First-principles data

1. RuCl₂(CO)₃(ads) → RuCl(CO)₃(ads) + Cl(ads) over I-precovered (4.1 per nm²) Ru/Si-terminated RuSi(110) of the CsCl type, cell cross-section 0.97 nm^2: harmonic transition-state theory on optB88-vdW//rev-vdW-DF2 (remark: the same calculation in rev-vdW-DF2 missed its lab check on clean surfaces' barriers; any barrier to entering the layer is left out; may be too fast, as any rise to the separated fragments isn't counted) log₁₀ of the reaction probability per gas-surface collision at 300 °C, without blocking by the layer 0.0
2. 4H-SiC [P63mc], B on Si's site next to Mg on Si's site, 4H polytype, charge 0, spin 3/2, on the quasi-cubic site of Si and the quasi-cubic site of Si, about C1 symmetry, nucleus: C with 3 Si at 1.85 to 1.87 Å and 1 Mg at 2.15 Å, 3.63 Å from the atom with the most spin: r2SCAN on HSE06 geometries (remark: the ground state is unsure) net spin within the atom's Voronoi cell 0.349 electrons
3. amorphous ternary oxide containing gallium and zinc in a mole ratio of 1 to 1, Zn atom (bonded to 4 O; 3.82 Å from the defect) at an O vacancy with one H 4.0 Å away (charge -1; as H on metal; the missing O was bonded to 2 Ga and 2 Zn; the metals nearest to the vacant site are Ga at 1.3 Å, Zn at 1.8 Å, Zn at 2.1 Å, Zn at 3.2 Å and Zn at 3.4 Å): r2SCAN meta-GGA (remark: not checked against measurements; a learned potential made the glass; metals trap two of the electrons; without the cell's charged background, about 0.2 eV higher per unit of positive charge; with the core hole its sign may differ) initial-state Zn 1s core-level binding energy shift relative to the Zn average in the defect-free film -0.05 eV, initial-state Zn 1s core-level binding energy shift relative to the same atom in the defect-free structure 0.07 eV
4. cyclo-CCHCHCHCHCH adsorbed on the Al/Ru-terminated RuAl(110) surface: RPBE//rev-vdW-DF2 (remark: the same calculation in rev-vdW-DF2 missed its lab check) formation energy referenced to gas-phase CH₄ and H₂ 7.73 eV
5. low quartz (silicon dioxide), carbon-nitrogen pair (C_Si–N_O), minimum-energy configuration at every charge state: HSE06 hybrid DFT (remark: the supercell may bias an open shell's anisotropy; not checked against measurements) slope of the defect formation energy versus biaxial strain in the (001) plane (tensile positive) for charge state 0 109 meV/%, strain sensitivity of the defect formation energy under [100] uniaxial tensile stress, signed minimum over orientations (q = 0) 20 meV/%, rate of change of the formation energy with uniaxial-stress tensile strain along [100], q = 0, highest value over orientations 76 meV/%
6. an antiparallel bilayer of GaSe-type AlS on PtS2 in AbC CbbC stacking, sites lettered from the bottom, anions in capitals, strained to a common lattice: HSE06-D3(BJ) on r2SCAN+rVV10 geometries (remark: not checked against measurements; sensitive to the layer spacing, which this method didn't relax) energy relative to AbC AccA stacking 113.44 meV per unit cell
7. a-In–Ga–Zn–O with cation ratio In:Ga:Zn = 2:1:2, O atom (bonded to 1 In and 2 Ga at 1.83 to 2.09 Å), quenched sample no. 5, free of defects: LAK on r2SCAN geometries (remark: such values missed their lab check; a learned potential made the glass) ¹⁷O quadrupolar coupling constant C_Q 5.16 MHz
8. slab model of the antipolar orthorhombic Pbca ZrO₂ (210) surface (free-standing, 12 cation layers), hkl relative to a 10.1 Å × 5.3 Å × 5.1 Å cell, unpassivated: r2SCAN+rVV10 (remark: the same calculation in HSE06 missed its lab check; the k-mesh can miss a band edge) ionisation potential from the bulk valence band maximum averaged over the two faces 6.26 eV
9. GaP (F-43m) with O on 3.12% of the P sites (7.7×10²⁰ cm⁻³), periodic array of neutral dopants, at the undoped r2SCAN lattice, no spin-orbit coupling: LAK on r2SCAN geometries (remark: not checked against measurements) conduction band energy at the L point with respect to the CBM in the pristine host 0.230 eV, position of the Γ conduction-band minimum relative to Ec before doping 0.665 eV
10. CH₃CH₂OH* → CH₂CH₂OH* + H* on Ir(111) at a MeCp precoverage of 1.9 nm⁻², cell cross-section 1.61 nm^2: r2SCAN+rVV10//rev-vdW-DF2 (remark: the same calculation in rev-vdW-DF2 missed its lab check on clean surfaces' barriers) activation barrier relative to the adsorbed reactant 0.75 eV, activation energy of the reverse reaction from the separately adsorbed products 0.99 eV
11. NH₂/NH-covered β-Si₃N₄(0001) (6.0/6.0 per nm²) after addition of HCl at 0.7 per nm², recoil ejection of Si(NH3) from the surface, one run with Si(NH₃) recoiling as a unit at an initial 33.18 eV along the outward normal, bound to the surface by 3 Si–N bonds, its Si starting 2.70 Å below the uppermost atom, 1.50 nm² supercell at 0 K: r2SCAN molecular dynamics potential energy change at 4.5 fs 2.52 eV, potential energy change at 9 fs 6.56 eV, potential energy change at 14.26 fs 10.38 eV, potential energy change at 19.35 fs 12.61 eV, potential energy change at 25.39 fs 13.70 eV, potential energy change at 31.32 fs 14.24 eV
12. Al(CH₃)₂_ad on the Al₃Sc(111) facet terminated by both Al and Sc and already bearing N(CH₃)₂ at a surface density of 4.3 nm⁻², cell cross-section 1.16 nm^2: optB88-vdW//rev-vdW-DF2 (remark: the same calculation in rev-vdW-DF2 missed its lab check on clean surfaces) formation energy referenced to solid Al and gas-phase CH₄ and H₂ 0.18 eV, weakening of adsorption relative to the clean surface (positive if weaker) 0.04 eV
13. bare Mo(110) surface, ordered monolayer of the amine C6H7N (R-NH2 → RNH2*, R = phenyl), 4.09 molecules per square nanometre, with 2 in the computational cell: BEEF-vdW on rev-vdW-DF2 geometries (remark: this kind of calculation missed its lab check; such changes were mostly too negative) change in work function after coating (Δφ) -1.99 eV
14. amorphous InGaZnO₄ quenched at 270 K/ps, Zn atom (bonded to 4 O; 3.36 Å from the defect) at an O vacancy with one H 4.0 Å away (charge -1; as H on metal; the missing O was bonded to 2 In and 1 Ga; the metals nearest to the vacant site are Zn at 1.7 Å, In at 2.0 Å, In at 2.5 Å, Zn at 3.0 Å and Ga at 3.5 Å): r2SCAN meta-GGA (remark: not checked against measurements; a learned potential made the glass; it may ionize in a larger cell; metals trap two of the electrons, and in HSE06 such forms are almost never as stable as charge +1; without the cell's charged background, about 0.2 eV higher per unit of positive charge; with the core hole its sign may differ) initial-state Zn 1s core-level binding energy shift relative to the Zn average in the defect-free film -0.29 eV, initial-state Zn 1s core-level binding energy shift relative to the same atom in the defect-free structure -0.10 eV
15. aluminum nitride, substitutional titanium on the aluminum site, N↑ − N↓ equivalent to 0 μB at q = +1 and 1 μB at q = 0: HISS + one-dimensional multiphonon theory with HSE06 coupling (remark: from an extrapolated curve; other routes probably dominate; such values missed their lab check badly, and real capture can be far faster) electron-capture cross section of the +1 charge state at 300 K, direct multiphonon process 2.9e-22 cm²
16. free-standing (011) slab of polar orthorhombic (Pca21) HfO₂ with 8 cation layers, [001] polar axis, added O coverage of 3 per 37 Å² on each face, bound as peroxide: r2SCAN+rVV10 (remark: not checked against measurements; the bare film is only metastable) ionization potential change ΔI compared with the bare slab (bulk valence band top to vacuum level, both faces averaged) 2.12 eV
17. near-interface Si dangling bond (back bonds: 2 Si, 1 O) in Al₂O₃ on Si(001), 0.6 Å into the Si from interface 2, the lower (001) face of Si against Al2O3, total charge 0, reaction: Si• + HF → Si-F + H: r2SCAN + harmonic transition-state theory (remark: one path at one site in one model; the released atom ends up bonded, not free; an end point may not be fully relaxed; more than one step, with one saddle converged; the path dips below its start; only H's modes are counted; no tunnelling; not checked against measurements) factor by which the forward reaction is faster with hydrogen than with deuterium at 125 °C 6.4, factor by which the forward reaction is faster with hydrogen than with deuterium at 400 °C 2.9
18. a-In–Ga–Zn–O with cation ratio In:Ga:Zn = 2:1:3, O atom (neighbours Ga at 1.88 Å (which has 4 O), In at 2.18 Å (5 O), In at 2.25 Å (4 O), In at 2.34 Å (5 O); 2.6 Å from the defect) at an O vacancy (charge 0; the missing O was bonded to 3 In; nearest metals In at 1.9 Å, In at 2.0 Å, In at 2.6 Å, Ga at 2.7 Å and Ga at 3.2 Å): r2SCAN with a full core hole (remark: such values missed their lab check; a learned potential made the glass) shift in the O K-edge absorption threshold with respect to the same atom without the defect -0.28 eV, O K-edge XAS centroid shift vs. the same atom in the defect-free structure -0.11 eV
19. amorphous ternary oxide containing gallium and zinc in a mole ratio of 2 to 1, Zn atom (bonded to 4 O; 2.65 Å from the defect) at interstitial H (charge -1; as H on metal; nearest metals Ga at 1.7 Å, Ga at 1.8 Å, Zn at 2.7 Å, Zn at 3.0 Å and Ga at 3.1 Å): LAK on r2SCAN geometries (remark: such values missed their lab check; a learned potential made the glass; usually not the lowest form at this charge) ⁶⁷Zn C_Q 23.8 MHz
20. platinum dialuminide [Fm3̄m]: RPBE on rescaled r2SCAN geometries (remark: not checked against measurements) bulk Sharvin conductance per unit area in the [100] direction at 300 K 0.899 ×10¹⁵ S/m²
21. metal-ferroelectric-metal stack of (001)-oriented P4mm PbTiO₃ and Cu(001) electrodes at zero bias, 16 cation-plane slab terminated by TiO₂ at the bottom and PbO at the top, Cu electrodes (fcc) strained in-plane to the film, abrupt interfaces, single domain, P up (away from the bottom interface): r2SCAN+rVV10 (remark: not checked against measurements; the electrode is strained by up to 8.7%; a band edge is near the Fermi level in r2SCAN+rVV10, so carriers may spill into the film) Pz(film center)/Pz(bulk) 90 %
22. diamond cubic Si [Fd-3m], Au on Si's site next to interstitial vanadium (V, which isn't a vacancy), charge +2, spin 1, about C2v symmetry: HSE06 hybrid DFT total spin population on the Au atoms -0.11 electrons, total spin population on the Si atoms -0.12 electrons, total spin population on the V atoms 2.23 electrons
23. O vacancy near the interface of Hf₀.₅Zr₀.₅O₂/SiO₂ on the (001) surface of Si, 2.2 Å into amorphous SiO₂ from interface 4, the lower (001) face of Si against SiO₂, site bonded to 2 Si: HISS (remark: one site in one model; one charge is only metastable; a nearby site is lower; a lower state of another sort isn't counted; the same calculation in HSE06 missed its lab check) +2/+1 CTL with respect to the VBM of Si -0.59 eV
24. Zn_Hf near the a-HfO₂/a-InGaZnO₄ interface, a-HfO₂ side, 1.3 Å from interface 2, site with 6 O nearest neighbors: HSE06 hybrid DFT (remark: one site in one model; a metastable level; includes a wider rearrangement of the stack; involves a charge at which the stack's own anions bond to each other; this method missed its lab check) thermodynamic charge-state transition energy (+2/+1) measured from the valence band top of amorphous InGaZnO₄ 1.78 eV, EC − Et (+2/+1, a-InGaZnO₄) 0.85 eV, thermodynamic charge-state transition energy (+2/+1) measured from the valence band top of amorphous HfO₂ 1.28 eV, EC − Et (+2/+1, a-HfO₂) 4.27 eV, thermodynamic charge-state transition energy (+1/0) measured from the valence band top of amorphous InGaZnO₄ 1.52 eV, EC − Et (+1/0, a-InGaZnO₄) 1.10 eV
25. P transport along the (112̄3)/[11̄00] symmetric tilt grain boundary in hexagonal close-packed Ru: RPBE (remark: the same calculation in r2SCAN missed its lab check) segregation energy relative to the most stable site in bulk Ru (negative = favourable) -1.60 eV
26. magnesia, aluminum interstitial, defects of charge +1, ignoring scattering from mobile carriers: PBEsol (partly with r2SCAN force constants) + T-matrix and Boltzmann transport (remark: the same calculation in r2SCAN missed its lab check on dopants that give free carriers; the defect's scattering is probably a little low) defect concentration for a 10% reduction in lattice thermal conductivity at 300 K 9.9e+18 cm⁻³, defect concentration for a 50% reduction in lattice thermal conductivity at 300 K 1.3e+20 cm⁻³
27. a-In–Ga–Zn–O with cation ratio In:Ga:Zn = 5:1:3, 12 O atoms (those within 4 Å of the defect) at an O vacancy (charge +2; the missing O was bonded to 2 In and 1 Ga; nearest metals In at 1.4 Å, In at 2.5 Å, Zn at 2.9 Å, Ga at 3.0 Å and Zn at 3.3 Å): r2SCAN meta-GGA (remark: not checked against measurements; a learned potential made the glass; includes a lasting rearrangement of the glass; without the cell's charged background, about 0.2 eV higher per unit of positive charge) mean initial-state ΔEB(O 1s) relative to the same atoms with no defect -0.06 eV
28. clean TiN(100) surface, ordered monolayer of the carboxylic acid C12H24O3 (R-COOH → RCOO* + ½ H2, R = 11-hydroxyundecyl), 4.48 molecules per square nanometre, with 2 in the computational cell: rev-vdW-DF2 (remark: this kind of calculation missed its lab check) SAM thickness (uncoated surface's top atom to molecules' top atom, H atoms excluded) 14.6 Å
29. non-crystalline sp² BN, reaction B-N + H2S → B-SH + H-N of one molecule with one B-N bond, via the lowest-energy TS located among the bonds studied: PBE0-D3(BJ) on r2SCAN+rVV10 geometries (remark: barely checked against measurements; the glass is a bond-switching model; probably about 0.2 eV too low, to judge by coupled cluster on molecules) reaction barrier measured from the molecule's most stable state beside the bond 0.59 eV
30. SnO2 (P42/mnm) with Se on 4.17% of the Sn sites (1.1×10²¹ cm⁻³), periodic array of neutral dopants, at the undoped r2SCAN lattice, no spin-orbit coupling: HSE06 on r2SCAN geometries (remark: not checked against measurements) folding-corrected conduction band slope dE/dk relative to the undoped band's, at the energy one electron per dopant would fill up to 0.91, unfolded CB spectral weight at EF assuming 1 e⁻ per dopant 87 %, Se contribution to the conduction band at the energy reached by filling it with one electron per dopant 2.5 %, fraction of the conduction band on the replaced host atom prior to doping, at the filling level for one electron per dopant 2.3 %
31. GaP [F-43m], interstitial Ni at the P core of the 90° Shockley partial, Burgers vector 1/6⟨112⟩, line along ⟨110⟩, glide plane (111), core structure: glide set, with the double-period reconstruction, one defect per 15.4 Å of line: r2SCAN meta-GGA (remark: this method missed its lab check in Si; includes the potential of a charged line, which depends on the cell) segregation energy to the dislocation with EF at VBM + 0.45 eV, sign chosen so that positive means attraction 0.81 eV, segregation energy to the dislocation with EF at VBM + 1.15 eV, sign chosen so that positive means attraction 1.90 eV
32. iridium monosilicide [Pnma], bound He–vacancy pair, with the vacancy on the Ir site,, He neighbors: 6 Si + 4 Ir, incl. vacancy formation energy, μ(He) from He(g), μ(Ir) from elemental Ir: RPBE on rescaled r2SCAN geometries (remark: not checked against measurements) solution energy E_sol excluding zero-point energy 3.31 eV, solution energy including r2SCAN zero-point energy 3.41 eV